Calculated properties

DFT-r2SCAN run on monoclinic Sn₃AuSr₃ [C2/m] finished: intraband plasma frequency = 2.38 eV, Fermi velocity vF (rms) = 4.94 ×10⁵ m/s, bulk resistivity × electron mean free path = 45.1 ×10⁻¹⁶ Ω m², lowest free-carrier plasma energy = 1.57 eV, maximum plasma frequency = 3.24 eV, product of bulk resistivity and mean free path (ρ0λ) along the optimal axis = 26.9 ×10⁻¹⁶ Ω m²
DFT-r2SCAN run on hexagonal Au₃Rh₂Hf₃ [P6̄2m] finished: intraband plasma frequency = 3.38 eV, Fermi velocity vF (rms) = 3.80 ×10⁵ m/s, bulk resistivity × electron mean free path = 17.6 ×10⁻¹⁶ Ω m², lowest free-carrier plasma energy = 3.06 eV, maximum plasma frequency = 3.94 eV, product of bulk resistivity and mean free path (ρ0λ) along the optimal axis = 13.9 ×10⁻¹⁶ Ω m²
DFT-r2SCAN run on HfCuZn2 [Cmcm] finished: intraband plasma frequency = 4.27 eV, Fermi velocity vF (rms) = 5.03 ×10⁵ m/s, bulk resistivity × electron mean free path = 14.3 ×10⁻¹⁶ Ω m², lowest free-carrier plasma energy = 3.73 eV, maximum plasma frequency = 4.64 eV, product of bulk resistivity and mean free path (ρ0λ) along the optimal axis = 12.7 ×10⁻¹⁶ Ω m²
DFT-r2SCAN run on tetragonal Al₃Ni₁₂Ge [P4/mmm] finished: intraband plasma frequency = 3.10 eV, Fermi velocity vF (rms) = 2.63 ×10⁵ m/s, bulk resistivity × electron mean free path = 16.1 ×10⁻¹⁶ Ω m², lowest free-carrier plasma energy = 2.71 eV, maximum plasma frequency = 3.28 eV, product of bulk resistivity and mean free path (ρ0λ) along the optimal axis = 14.6 ×10⁻¹⁶ Ω m²